clean InAs(111)B-2×2, reaction SiH4(g) → SiH3* + H* (dissociative adsorption) at two atoms of one trimer (bare As and bare As), 1.92 nm² cell by HSE06-D3(BJ)//r2SCAN+rVV10 (remark: r2SCAN+rVV10 missed its lab check on barriers; other bonds change too) -> reverse reaction barrier 0.69 eV
2H-WSe2, hydrogen at an interstitial site neighboring a rhenium atom occupying a tungsten lattice site, 2H polytype, at the measured lattice, charge 0, atom: W with 1 H at 1.81 Å and 6 Se at 2.52 to 2.58 Å, 1.8 Å from the defect by r2SCAN ΔSCF (remark: such values missed their lab check, which had only other elements) -> W 4f BE shift vs. pristine crystal 0.16 eV, initial-state component of the tungsten 4f XPS chemical shift, referenced to the defect-free host 0.13 eV, final-state term of the W 4f CLS (referenced to the defect-free bulk) 0.03 eV
bare, unpassivated (001) surface of the C54 polymorph of TiSi2, Co atom (in C3CoO3; bonded to 3 C, and to 2 Si and Ti of the surface) of reacted Co(CO)3(NO) (split into C3CoO3 (on Si and Ti), N (on Si and Ti) and O (on Si and Ti)), coverage = 0.64/nm2 by PBEsol ΔSCF on r2SCAN+rVV10 geometries (remark: its lab check passed, but had no case like this; the thin slab distorts; the surface is metastable, as it has a lower form; its calibration, in a metal, may not carry over; other products may be lower; less sure for a transition metal in a compound) -> Co 2p3/2 core-level binding energy relative to EF (calibrated against one experimental peak) 779.95 eV
monoclinic HfO2, hydrogen at an interstitial site neighboring a niobium atom occupying a hafnium lattice site, N↑ − N↓ equivalent to 0 μB at q = +2 and 1 μB at q = +1, higher-lying local minimum at q = +1 by HISS (remark: the pair isn't bound at some charges; such barriers missed their lab check, and real ones can be far lower) -> electron capture barrier Eb (classical, CCD, initial charge state q = +2) 0.67 eV, Marcus-theory energy barrier to electron capture, initial charge +2 0.67 eV
Zn_Al near the a-Al2O3/a-InGaZnO4 interface, 0.0 Å into the amorphous InGaZnO4 from interface 1, at a site bonded to 5 O, Fermi level at the VBM of amorphous InGaZnO4, against hcp Zn and fcc Al by hybrid DFT (HSE06) (remark: one site in one model; a hybrid's energy for a metal is a doubtful reference; not checked against measurements) -> ΔEf, charge state +1 4.21 eV, ΔEf, charge state 0 6.15 eV, ΔEf, charge state -1 7.34 eV
the gas-phase dissociative ionization e⁻ + Mg(OiPr)2 → Mg(OiPr)⁺ (rearranged) + OiPr + 2 e⁻ by B2GP-PLYP-D3(BJ)//ωB97X-D3(BJ) (remark: not checked against measurements) -> thermodynamic threshold (T = 0 K) 11.28 eV
amorphous Ga-Zn oxide (Ga:Zn = 1:1), O atom (neighbours Ga at 1.84 Å (which has 3 O), Ga at 1.88 Å (4 O), Zn at 2.01 Å (3 O); 2.56 Å from the defect) at an O vacancy holding one H (charge 0; as H on metal; the missing O was bonded to 2 Ga and 2 Zn; nearest metals Zn at 1.8 Å, Ga at 2.1 Å, Zn at 2.6 Å, Ga at 2.8 Å and Zn at 3.1 Å) by HSE06 on r2SCAN geometries (remark: not checked against measurements; a learned potential made the glass; it may ionize in a larger cell; this form is never the stable one in HSE06) -> isotropic component of the ¹⁷O hyperfine tensor -80.2 MHz, smallest-magnitude ¹⁷O A-tensor principal component -70.6 MHz, intermediate-magnitude principal value of the ¹⁷O hyperfine tensor -71.5 MHz, principal ¹⁷O hyperfine coupling constant of largest magnitude -98.6 MHz
clean Cu(111) surface, one impact of a neutral 25 eV Xe atom, normal incidence, aim line 0.71 Å off one topmost Cu and 1.90 Å off a second topmost Cu, 0 K, frame of greatest force on the projectile by PBEsol on r2SCAN geometries (remark: not checked against measurements; one trajectory, not a mean) -> E_pot relative to the resting slab plus the isolated projectile 8.43 eV
amorphous Ga-Zn oxide (Ga:Zn = 5:1), H atom (of a hydroxyl; nearest O at 0.967 and 2.47 Å; its O has Ga at 2.02 Å (which has 5 O), Ga at 2.04 Å (5 O)) at interstitial H (charge -1; as a hydroxyl; nearest metals Ga at 2.4 Å, Ga at 2.5 Å, Ga at 2.9 Å, Ga at 3.0 Å and Ga at 3.2 Å) by LAK on r2SCAN geometries (remark: such values missed their lab check, which had only other elements; a learned potential made the glass; metals trap two of the electrons; includes a lasting rearrangement of the glass) -> C_Q (e²qQ/h) of ²H 0.300 MHz, electric field gradient asymmetry parameter 0.02
wurtzite GaN in P6_3mc, no. 186, scandium atom occupying a gallium lattice site neighboring a lithium atom occupying a gallium lattice site, spin state with total moment 3 μB for defect charge +1 and 2 μB for defect charge 0 by HSE06 + one-dimensional multiphonon theory (remark: the same atoms are lower as another defect; the spin is unsure; the carrier changes its orbital on the way; from an extrapolated curve; such values missed their lab check badly, and real capture can be far faster) -> direct multiphonon hole capture cross-section at 300 K, charge state 0 8.1e-17 cm², direct multiphonon hole capture cross-section at 150 K, charge state 0 1.2e-17 cm², direct multiphonon hole capture cross-section at 450 K, charge state 0 1.9e-16 cm², hole capture coefficient Cp at 300 K by direct multiphonon capture, initial charge state 0 8.1e-10 cm³/s, Ea of the hole-capture cross-section σp(T) around 300 K (initial charge state q = 0) 0.06 eV
reaction Ru(dmpd)2* → Ru(CH3C(CH)CHC(CH2)CH3)(dmpd)* + H* on Ru(0001) precovered with 5.0 H per nm², 1.59 nm² cell, dmpd: 2,4-dimethylpentadienyl by harmonic transition-state theory on optB88-vdW//rev-vdW-DF2 (remark: the same calculation in rev-vdW-DF2 missed its lab check on clean surfaces' barriers; the search may have missed a lower arrangement of the layer; may be too fast, as any rise to the separated fragments isn't counted) -> log10 of the forward rate constant in s⁻¹ at 200 °C 11.5, log10 of the forward rate constant in s⁻¹ at 300 °C 11.8, log10 of the forward rate constant in s⁻¹ at 400 °C 12.0
F-substituted OH/Si(111) (one OH atop each outermost Si, 5.2 OH per nm² replaced), reaction OH(surface) + HF(g) → F(surface) + H2O(g), periodic surface cell, 1.15 nm² in area by HSE06//r2SCAN+rVV10 (remark: r2SCAN+rVV10 missed its lab check on metals) -> mean differential reaction energy over the range from zero to this coverage -0.33 eV, mean ΔE_rxn from 2.6 nm⁻² up to this coverage -0.32 eV